Simulation summary

Sc₅SbTe₅ (#12) / r²SCAN / bulk modulus: 56 GPa
Ca₂GeO₄ (#164) / r²SCAN / bulk modulus: 88 GPa
Sc3Pd4Ge4 (Immm) / r²SCAN+rVV10 / bulk modulus: 139 GPa
Gd₃AlO (#221) / r²SCAN / bulk modulus: 85 GPa
In₄PS₃ (#139) / r²SCAN+rVV10 / bulk modulus: 75 GPa
Ga₃PSe₃ (#31) / r²SCAN+rVV10 / bulk modulus: 49 GPa
langasite-type La₃Ga₅GeO₁₄ / r²SCAN / bulk modulus: 147 GPa
Mn7Co (Im-3m) / r²SCAN / bulk modulus: 89 GPa